DFT results

Within r2SCAN+rVV10, In₃Se₄S (No. 8) is found to have an atomic volume of 26 A^3/atom.